Task: estimate the r²SCAN result for Eu3Ni7B2 [R-3m, rhombohedral].
Answer: density ρ 8.98 g/cm³, energy relative to competing phases -32 meV atom⁻¹, cohesion energy 4.60 eV/atom and total density of states (TDOS) at EF 0.51 per eV per atom

Q: What does r²SCAN give for the (103) surface of HfZrOs4Si2 [P4/mmm, tetragonal]?
A: The specific surface energy is 2.65 J m⁻².